DFT results

crystal  space group  system  method  calculated band gap [eV]
IrPt  I4₁/amd, tetragonal  (001) face, 3.9 Å film  HSE  0.0
CuIn  P6/mmm, hexagonal  (101̄0) face, 6.1 Å film  WC  0.0